Computed values

The recoil ejection of AlF2 from the surface of reconstructed OH-terminated amorphous Al2O3 after addition of HF at 1.8 per nm² (COM kick to AlF2 along the outward normal, 2 Al-O bonds to slab, group's Al at depth 1.68 Å from topmost atom, A_cell = 1.11 nm², T = 0 K) was studied in r2SCAN molecular dynamics (remark: not checked against measurements; may be off, as the trajectory didn't conserve energy well; a learned potential made the glass), where its kinetic energy left in the outward centre-of-mass motion of Al2F2O(OH)2 once free of the surface, estimated for a recoil of 18.77 eV equals 0.03 eV. an Al vacancy near the Si3N4/polar-Al0.25Ga0.75N interfaces (depth 3.2 Å into Al0.25Ga0.75N from interface 1 (metal-face Al0.25Ga0.75N(0001)/Si3N4 interface), bonded to 4 N) was studied in hybrid DFT (HSE06) (remark: one site in one model; a nearby site is lower; a lower state of another sort isn't counted; the defect moves or rebonds away from this site; this method missed its lab check), where its vertical transition level relative to the valence band maximum of Al0.25Ga0.75N, q = -2 → -3 equals 3.00 eV, its Franck-Condon shift in the final state of the -2 → -3 charge transition equals 0.74 eV and its 1D configuration coordinate offset ΔQ, charge states -2/-3 equals 2.8 amu^½ Å. Within rev-vdW-DF2, Mo in place of one Si atom in the top plane of the Mo/Si-terminated tetragonal MoSi2(110) surface (remark: this method missed its lab check on pure metals) is found to have an energy to replace one silicon atom with molybdenum using the elemental solids as reservoirs of 0.64 eV and a solute segregation energy (zero at the corresponding site 4.5 Å deep, negative where this site is more stable) of -2.35 eV. Randomly placed Sn atoms on Al sites in Al (Fm-3m) (25.0 per 100 lattice sites, atoms at rest, averaged over directions) was studied in LDA + Kubo-Greenwood on PBEsol geometries (remark: the lattice partly rebuilt itself on relaxing; a cell changed shape, which a film might not allow), where its residual electrical resistivity equals 18.0 micro-ohm cm and its specific residual resistivity of the defects ρ0/c equals 0.72 μΩ cm per % of sites.